a free-standing (011) film of 8 cation layers cut from polar orthorhombic (Pca21) Hf0.5Zr0.5O2, polar axis c, Hf and Zr in alternate planes, with 3 H2O taken up on each face and 1 × (H⁺ taken off on the positive face and H⁺ added on the negative face) per 37 Å² cell; r²SCAN+rVV10 (remark: not checked against measurements); percentage change from bulk in the separation of cation layers 1 and 2 (labelled from the positively polarised face): -7.2 %; percentage change from bulk in the separation of cation layers 2 and 3 (labelled from the positively polarised face): 3.1 %; percentage change from bulk in the separation of cation layers 3 and 4 (labelled from the positively polarised face): -1.1 %; percentage change from bulk in the separation of cation layers 4 and 5 (labelled from the positively polarised face): 0.5 %; percentage change from bulk in the separation of cation layers 5 and 6 (labelled from the positively polarised face): -0.3 %; percentage change from bulk in the separation of cation layers 6 and 7 (labelled from the positively polarised face): 0.8 %